First-principles data

- USn (P4/mmm): PBEsol speed of sound (longitudinal, polycrystalline) 2.916 km s⁻¹, transverse sound velocity vt of the polycrystalline aggregate 1.504 km s⁻¹, θD from elastic constants 177.4 K
- Fe5Hg (Cmmm): PBEsol speed of sound (longitudinal, polycrystalline) 4.970 km s⁻¹, transverse sound velocity vt of the polycrystalline aggregate 2.502 km s⁻¹, θD from elastic constants 358.9 K
- BaFePtP2 (F222): PBEsol speed of sound (longitudinal, polycrystalline) 3.997 km s⁻¹, transverse sound velocity vt of the polycrystalline aggregate 2.216 km s⁻¹, θD from elastic constants 275.5 K
- Dy6Al2O (Fm-3m): MACE-MPA-0 (machine-learned potential) speed of sound (longitudinal, polycrystalline) 3.909 km s⁻¹, transverse sound velocity vt of the polycrystalline aggregate 2.234 km s⁻¹, θD from elastic constants 253.8 K
- Mn5Al6 (Immm): PBEsol speed of sound (longitudinal, polycrystalline) 6.315 km s⁻¹, transverse sound velocity vt of the polycrystalline aggregate 3.260 km s⁻¹, θD from elastic constants 458.2 K
- Ba3GeO (Pm-3m): HSE06 speed of sound (longitudinal, polycrystalline) 3.833 km s⁻¹, transverse sound velocity vt of the polycrystalline aggregate 2.295 km s⁻¹, θD from elastic constants 240.7 K
- VNi7 (Fm-3m): LDA (remark: doubtful) speed of sound (longitudinal, polycrystalline) 6.575 km s⁻¹, transverse sound velocity vt of the polycrystalline aggregate 3.421 km s⁻¹, θD from elastic constants 525.2 K
- Sr2MgSO6 (Fm-3m): SevenNet-0 (machine-learned potential) speed of sound (longitudinal, polycrystalline) 7.204 km s⁻¹, transverse sound velocity vt of the polycrystalline aggregate 3.980 km s⁻¹, θD from elastic constants 588.7 K
- LaHg2Tl (Fm-3m): PET-MAD-S 1.6 (machine-learned potential) speed of sound (longitudinal, polycrystalline) 2.313 km s⁻¹, transverse sound velocity vt of the polycrystalline aggregate 0.891 km s⁻¹, θD from elastic constants 101.5 K
- NaBa2O6At (Fm-3m): PET-MAD-S 1.6 (machine-learned potential) speed of sound (longitudinal, polycrystalline) 4.815 km s⁻¹, transverse sound velocity vt of the polycrystalline aggregate 2.841 km s⁻¹, θD from elastic constants 377.8 K
- SrMnSn3 (Pm-3m), constrained to the SrMnGa3 lattice: SevenNet-l3i5 (machine-learned potential) speed of sound (longitudinal, polycrystalline) 4.277 km s⁻¹, transverse sound velocity vt of the polycrystalline aggregate 1.883 km s⁻¹, θD from elastic constants 227.5 K
- Re3Ir (Pm-3m): SevenNet-0 (machine-learned potential) speed of sound (longitudinal, polycrystalline) 4.480 km s⁻¹, transverse sound velocity vt of the polycrystalline aggregate 1.422 km s⁻¹, θD from elastic constants 195.6 K
- MoCo4Pt (F-43m): MACE-MPA-0 (machine-learned potential) speed of sound (longitudinal, polycrystalline) 5.428 km s⁻¹, transverse sound velocity vt of the polycrystalline aggregate 2.919 km s⁻¹, θD from elastic constants 423.2 K
- copper: PET-MAD-S 1.6 (machine-learned potential) speed of sound (longitudinal, polycrystalline) 4.555 km s⁻¹, transverse sound velocity vt of the polycrystalline aggregate 2.193 km s⁻¹, θD from elastic constants 325.5 K; vs expt.: longitudinal speed of sound 4700 m/s (mean value), transverse speed of sound 2270 m/s (298 K, rolled), Debye temperature 315 K (3-layer polytype, calorimetric, fitted where Cm = half of 3R)
- Ni7Cd (Fm-3m), constrained to the Ni7Zn lattice: MACE-MPA-0 (machine-learned potential) speed of sound (longitudinal, polycrystalline) 6.174 km s⁻¹, transverse sound velocity vt of the polycrystalline aggregate 3.102 km s⁻¹, θD from elastic constants 463.7 K
- SbInO3 (Cm): PBEsol (remark: doubtful: it relaxed to a cell whose proportions differ from the given one's by over 8%) speed of sound (longitudinal, polycrystalline) 4.326 km s⁻¹, transverse sound velocity vt of the polycrystalline aggregate 2.025 km s⁻¹, θD from elastic constants 271.1 K
- ZrRuCoAl (F-43m), constrained to the ZrRuCoGa lattice: PET-OMat-S (machine-learned potential) speed of sound (longitudinal, polycrystalline) 6.101 km s⁻¹, transverse sound velocity vt of the polycrystalline aggregate 3.325 km s⁻¹, θD from elastic constants 449.9 K
- NaCaCoH6 (F-43m): MACE-MPA-0 (machine-learned potential) speed of sound (longitudinal, polycrystalline) 6.558 km s⁻¹, transverse sound velocity vt of the polycrystalline aggregate 3.780 km s⁻¹, θD from elastic constants 590.2 K
- Ir2ZnGa (Fm-3m): PET-MAD-S 1.6 (machine-learned potential) speed of sound (longitudinal, polycrystalline) 4.767 km s⁻¹, transverse sound velocity vt of the polycrystalline aggregate 2.573 km s⁻¹, θD from elastic constants 359.0 K
- PtFe (R-3m): r²SCAN speed of sound (longitudinal, polycrystalline) 4.704 km s⁻¹, transverse sound velocity vt of the polycrystalline aggregate 2.376 km s⁻¹, θD from elastic constants 329.1 K; vs expt.: PtFe (L1_0, P4/mmm): Debye temperature 340 K (correlated Debye model)
- MgYAu2 (Amm2): r²SCAN speed of sound (longitudinal, polycrystalline) 3.434 km s⁻¹, transverse sound velocity vt of the polycrystalline aggregate 1.579 km s⁻¹, θD from elastic constants 189.4 K
- Be3HgS4 (P-43m), on the lattice of Be3HgSe4: SevenNet-0 (machine-learned potential) speed of sound (longitudinal, polycrystalline) 4.327 km s⁻¹, transverse sound velocity vt of the polycrystalline aggregate 2.427 km s⁻¹, θD from elastic constants 293.6 K
- MnPt2Co (I4/mmm): PBEsol (remark: not the ground state) speed of sound (longitudinal, polycrystalline) 4.668 km s⁻¹, transverse sound velocity vt of the polycrystalline aggregate 2.591 km s⁻¹, θD from elastic constants 362.4 K
- B2 PdAl, constrained to the PdGa lattice: PET-OMAD-S (machine-learned potential) speed of sound (longitudinal, polycrystalline) 5.175 km s⁻¹, transverse sound velocity vt of the polycrystalline aggregate 2.544 km s⁻¹, θD from elastic constants 349.9 K